amorphous S₅₆As₄₄
functional: DFT-HSE06
remark: a learned potential made the glass
computed band gap excluding tail states: 2.61 eV

amorphous Te₆₇Ge₂₀Sb₁₃
functional: DFT-HSE06
remark: a learned potential made the glass
computed band gap excluding tail states: 1.22 eV

amorphous Se₅₈.₄As₂₀S₁₄.₆Ge₇
functional: DFT-HSE06
remark: a learned potential made the glass
computed band gap excluding tail states: 2.33 eV

amorphous S₄₉.₈As₄₀Se₁₀.₂
functional: DFT-HSE06
remark: a learned potential made the glass
computed band gap excluding tail states: 2.61 eV

amorphous As19Ge17Te64
functional: DFT-HSE06
remark: a learned potential made the glass
computed band gap excluding tail states: 1.39 eV

amorphous As₄₂Te₄₀Ge₁₈
functional: r²SCAN+D3
remark: a learned potential made the glass
computed band gap excluding tail states: 1.08 eV

amorphous Te₈₂Ga₁₀Si₈
functional: DFT-HSE06
remark: a learned potential made the glass
computed band gap excluding tail states: 1.30 eV

amorphous S₇₀.₅Ge₁₈Te₁₁.₅
functional: DFT-HSE06
remark: a learned potential made the glass
computed band gap excluding tail states: 2.65 eV

amorphous Se₅₂.₅Ge₂₄Ga₁₅S₈.₅
functional: r²SCAN+D3
remark: a learned potential made the glass
computed band gap excluding tail states: 1.68 eV

amorphous As24Ge12Se64
functional: DFT-HSE06
remark: a learned potential made the glass
computed band gap excluding tail states: 2.29 eV

amorphous S₇₂As₂₁Ge₇
functional: DFT-HSE06
remark: a learned potential made the glass
computed band gap excluding tail states: 3.02 eV

amorphous Ge₄₀Te₃₈.₄Se₂₁.₆
functional: r²SCAN+D3
remark: a learned potential made the glass
computed band gap excluding tail states: 1.07 eV

amorphous Te₄₂As₂₄S₁₂.₅Ge₁₁.₅Sb₁₀
functional: DFT-HSE06
remark: a learned potential made the glass
computed band gap excluding tail states: 1.53 eV

amorphous Se₆₁Sb₂₅Ge₁₄
functional: DFT-HSE06
remark: a learned potential made the glass
computed band gap excluding tail states: 2.13 eV

amorphous Te₅₄.₉As₂₇Se₁₂.₁Ge₆
functional: r²SCAN+D3
remark: a learned potential made the glass
computed band gap excluding tail states: 1.08 eV

amorphous Se₃₉Ge₃₅Si₁₅Te₁₁
functional: DFT-HSE06
remark: a learned potential made the glass
computed band gap excluding tail states: 1.83 eV